We ran DFT (r2SCAN) on orthorhombic selenium (space group Pbam) (1 GPa) (remark: doubtful) and found that its enthalpy relative to the C2/m structure is -44.79 meV/atom.